First-principles data

According to LAK on r²SCAN geometries, an O atom (bonded to 3 Ga; 3.49 Å from the defect) at interstitial H (charge -1; as H on metal; nearest metals Ga at 1.6 Å, In at 2.5 Å, Ga at 3.0 Å, Ga at 3.2 Å and Ga at 3.5 Å) in amorphous indium gallium oxide with an atomic In:Ga ratio of 1:5 (remark: such values missed their lab check; a learned potential made the glass; usually not the lowest form at this charge) has a NQCC C_Q for ¹⁷O of 5.54 MHz. At the r²SCAN+rVV10 level, single Rh atom on suspended single-layer 1H-MoSe2 with one V_Se in the top face (where it lands from above) (remark: this method missed its lab check) shows a h above the central plane of the sheet of 1.78 Å. At the PBE0-D3(BJ)//ωB97X-D3(BJ) level, gaseous MoOCl(NMe2) (name: chloro(dimethylamido)oxomolybdenum) (remark: not checked against measurements) shows a vertical detachment energy of the anion of 1.37 eV. According to DD-RSH-CAM, Pd at the Hf position in o-HfO2 (Pca21, no. 29) has an emission bandwidth at 300 K for electron capture by a center of charge -1 of 0.85 eV. According to r²SCAN+rVV10, the etch step HBr(g) → Br (on 1 In) + H (on 1 P) (HBr splitting its H-Br bond, starting over In and P) on adsorbate-free InP(110) (1.47 nm² cell) (remark: not checked against measurements; no saddle was found; the barrier from the intact adsorbed state is unknown) has a barrier height measured from the initial state of the reaction path of 0.00 eV. At the detailed balance with unit sticking on optB88-vdW//rev-vdW-DF2 level, WOCl4 adsorbed on Si-terminated tetragonal WSi2(112) (remark: the same calculation in rev-vdW-DF2 missed its lab check on binding energies; some starts fell apart, so it may be short-lived) shows a base-10 logarithm of the desorption rate constant in s⁻¹ at 200 °C of -7.5, a base-10 logarithm of the desorption rate constant in s⁻¹ at 300 °C of -3.2 and a base-10 logarithm of the desorption rate constant in s⁻¹ at 400 °C of -0.2. At the r²SCAN + transition-state theory with a kT/h prefactor level, a near-interface C dangling bond (top-layer C_Si, three C–C back bonds) in model 4 of polar-face 4H-SiC/SiO2 (0.9 Å into the 4H-SiC from interface 1, the Si face, (0001), of 4H-SiC against SiO2, total charge -1, reaction: C-H + H in a bond of the channel → bare C + H2) (remark: one path at one site in one model; the bonds that change differ from those named; the same calculation in HSE06 missed its lab check) shows a log10(k_f/s⁻¹) with zero-point energy correction at 125 °C of -5.3, a log10(k_f/s⁻¹) with zero-point energy correction at 400 °C of 2.4, a log10(k_rev/s⁻¹) with zero-point energy correction at 125 °C of 6.9 and a log10(k_rev/s⁻¹) with zero-point energy correction at 400 °C of 9.6. At the CCSD(T)//ωB97X-D3(BJ) level, the gas-phase dissociative ionization e⁻ + InMe2(SH) → InMe(SH)⁺ + CH3 + 2 e⁻ (remark: not checked against measurements) shows a reaction threshold energy from thermochemistry at 0 K of 9.24 eV. At the ωB97X-D3(BJ) level, gaseous MeNO2⁻ (doublet, anion of: nitromethane) shows an E_ZPE of 1.297 eV, a min. harmonic vib. freq. of 204 cm⁻¹ and a largest harmonic wavenumber of 3140 cm⁻¹. According to optB88-vdW//rev-vdW-DF2, Rh2B (Pnma, no. 62) (remark: not checked against measurements) has a heat of formation at 298 K from harmonic phonons of -0.192 eV atom⁻¹. At the r2SCAN meta-GGA level, F on O's site in amorphous Ga-Zn oxide (Ga:Zn = 1:5) (charge -1, as a fluoride ion, with two electrons trapped near it, with F bonded to Zn at 2.04 Å, Zn at 2.06 Å, Zn at 2.15 Å) (remark: a learned potential made the glass; in a larger cell the conduction band may take its electrons) shows an ω_max of the defect (harmonic, host fixed) of 359 cm⁻¹ and an atoms-in-molecules (AIM) charge on that fluorine atom of -0.81 e. At the r²SCAN+rVV10 level, bare Cu(110) following nitrogen adsorption, 5.6 × 10¹⁴ cm⁻² N added (0.72 nm² cell) (remark: a rebuilt layer, which a real surface needn't reach) shows a mean net atomic charge (Bader) of added N with 4 Cu neighbors of -1.16 e and a ⟨d(N–Cu)⟩ for added N bonded to 4 Cu of 1.844 Å.